AgHg₂InSe₄ (Cm) by hybrid DFT (HSE06) => calculated E_g 0.23 eV
Ag4Au5Sn (P4/mmm) by DFT (r2SCAN) (remark: elastically unstable) => density ρ 13.9 g/cc
Cr2NiIr (P4/mmm) by DFT (r2SCAN) => real part ε_1 of the complex permittivity for 633 nm light 16, absorptive part ε_2 of the complex permittivity for 633 nm light 33
NaTaS6 (Cc) by r2SCAN shifted to the HSE06 gap => long-wavelength refractive index 2.52, electronic contribution to the dielectric constant 6.34, 589 nm refractive index 2.70, birefringence in the long-wavelength limit 0.167, birefringence Δn at 589 nm 0.173, ν_d 9.6
Sr2MnInTe5 (Cmc21) by r2SCAN+rVV10 => NN In–Te separation 2.73 Å, NN Mn–Te separation 2.77 Å, NN Sr–Te separation 3.23 Å
MnIr₂Al₄ (R3̄m) by DFT (r2SCAN) => DOS at E_F with SOC 0.26 per eV per atom, atomisation energy per atom including spin-orbit effects 5.18 eV atom⁻¹
SrCPH₆I₃ (Pm) by DFT (r2SCAN) => average electron effective mass 0.56 m_e
LaIr₄Ga (P6/mmm) by DFT (r2SCAN) => imaginary dielectric function ε_2 (interband only) at 0.5 eV 88, imaginary dielectric function ε_2 (interband only) at 0.75 eV 70, imaginary dielectric function ε_2 (interband only) at 1 eV 41, imaginary dielectric function ε_2 (interband only) at 1.25 eV 40, imaginary dielectric function ε_2 (interband only) at 1.5 eV 34, imaginary dielectric function ε_2 (interband only) at 2 eV 24
Mo₂CrPd₈ (C2/m) by DFT (r2SCAN) => calculated E_g 0.00 eV
RbCd(NO₂)₃ (R3) by DFT (r2SCAN) => E_above_hull 98 meV/atom, cohesive energy 3.73 eV atom⁻¹, density ρ 3.62 g/cc
HfSi (Cmcm) by DFT (r2SCAN) => 5d orbital population per Hf atom (occupied states) 3.3, occupied Hf 5d band center relative to the Fermi level -2.85 eV, 3p orbital population per Si atom (occupied states) 2.9, occupied Si 3p band center relative to the Fermi level -4.36 eV
Y₄P₃Se (I4/mmm) by DFT (r2SCAN) => average Y Bader charge 1.83 e, average P Bader charge -1.94 e, average Se Bader charge -1.50 e
Ca₅Pd₆Ge₆ (Im3̄m) by DFT (r2SCAN) => reflectivity at 450 nm 41 %, reflectivity at 550 nm 49 %, reflectivity at 633 nm 43 %, reflectivity at 650 nm 41 %
Sr2Ir4ZnSn3 (P-4m2) by DFT (r2SCAN) => NN Ir–Sn separation 2.62 Å, NN Ir–Zn separation 2.62 Å, NN Sr–Ir separation 3.39 Å
Ni₁₄RhAu (Amm2) by DFT (r2SCAN) => partial DOS of Ni 3d states at E_F per eV and Ni atom 0.91, partial DOS of Rh 4d states at E_F per eV and Rh atom 0.75, partial DOS of Au 5d states at E_F per eV and Au atom 0.19
BaPd₆O₁₂ (C2/m) by DFT (r2SCAN) => density ρ 6.85 g/cc